{"compound": "tetragonal Bi2Fe", "space_group": "#140", "method": "PET-OMat-S (machine-learned potential)", "mean atomic volume [A^3/atom]": 23.7}
{"compound": "cubic AlCu4Zr", "space_group": "#216", "system": "tin on the aluminum site (Sn_{Al}), 1-in-4 replacement", "method": "DFT (r2SCAN)", "density of states within about 0.4 eV of the Fermi energy [states/eV per atom]": 0.583}
{"compound": "(100)-oriented orthorhombic Pt3W surface", "space_group": "#59", "system": "d_slab = 9.1 Å", "method": "DFT (PBEsol)", "surface energy γ [J m⁻²]": 2.24}
{"compound": "monoclinic AsIn3Sb2", "space_group": "#12", "method": "hybrid DFT (HSE06)", "density of states within about 0.4 eV of the Fermi energy [states/eV per atom]": 0.302}
{"compound": "VCuAl", "system": "(001) film, about 8 Å thick, with Au for the outermost Cu", "method": "OFR2", "density of states within about 0.2 eV of the Fermi energy [states/eV per atom]": 0.694}
{"compound": "Rh5PtAl6", "space_group": "C2/m", "system": "Zn substituting for Al (next to 6 Al, 1 Pt and 7 Rh), 1 in 18", "method": "DFT (r2SCAN)", "unit-cell edge length a [Å]": 4.164, "unit-cell parameter b [Å]": 12.48, "c-axis lattice parameter [Å]": 6.188, "mean dopant-site bond length (CN = 14) [Å]": 2.773, "ΔV_atom/V_atom [%]": -0.100}
{"compound": "Cr2Pd2C", "space_group": "R-3m", "system": "(10-11) surface, 4.8 Å film", "method": "DFT (r2SCAN)", "remark": "doubtful", "average nearest-neighbour interatomic distance [Å]": 2.206, "extent of the slab's atomic coordinates along the surface normal [Å]": 3.980, "shortest interatomic distance [Å]": 1.922}
{"compound": "orthorhombic MoNbZr", "space_group": "#74", "system": "tungsten on the molybdenum site (W_{Mo}), 12.5% W doping", "method": "DFT (r2SCAN)", "unit-cell edge length a [Å]": 5.370, "unit-cell parameter b [Å]": 5.571, "c-axis lattice parameter [Å]": 7.696, "mean dopant-site bond length (CN = 6) [Å]": 2.724, "ΔV_atom/V_atom [%]": 0.071}
{"compound": "(100)-oriented monoclinic Co2Ni8Pt surface", "space_group": "#12", "system": "d_slab = 6.1 Å", "method": "DFT (r2SCAN)", "density of states within about 0.2 eV of the Fermi energy [states/eV per atom]": 1.055, "electron spin polarization in an energy window around E_F [%]": -68.92, "largest single-site spin moment (m_max) [Bohr magnetons]": 2.205}
{"compound": "(001)-oriented monoclinic LiO3Ru surface", "space_group": "#11", "system": "d_slab = 21.3 Å", "method": "DFT (PBEsol)", "WF [eV]": 5.82}
{"compound": "(010)-oriented orthorhombic CrPt5 surface", "space_group": "#65", "system": "d_slab = 5.8 Å", "method": "DFT (r2SCAN)", "average nearest-neighbour interatomic distance [Å]": 2.687, "extent of the slab's atomic coordinates along the surface normal [Å]": 3.708, "shortest interatomic distance [Å]": 2.686}
{"compound": "tetragonal CdSe (cadmium selenide)", "space_group": "#136", "system": "(101)-oriented surface, d_slab = 11.2 Å", "method": "DFT (PBEsol)", "conduction band minimum below the vacuum level [eV]": 4.38, "lab value": "CdSe (wurtzite, P63mc): electron affinity = 4.95 eV (300 K)"}